Computed values

At the optB88-vdW level, LaRuGe3 (space group I4mm) shows a density of states within about 0.2 eV of the Fermi energy of 0.377 states/eV per atom.
At the PBEsol level, the (1 0 0) facet of Pd-Au-Ag-Sn compound Pd₃Au₂AgSn₆ (space group C2/m) (19.8 Å film) shows a density of states within about 0.2 eV of the Fermi energy of 0.368 states/eV per atom.